DFT results

Formula  System  Theory  Remark  Work function [eV]  ΔWF vs. unmodified surface [eV]
Cl/Rh(100) with 3.5 Cl atoms nm⁻² adsorbed on the originally clean surface  in-plane supercell area: 1.15 nm2  RPBE//r2SCAN+rVV10  r2SCAN+rVV10 missed its lab check on level shifts  4.71  -0.21